Computed values

ZnHg₂SnTe₄ [No. 115] by DFT-r2SCAN -> formation energy per atom -0.19 eV/atom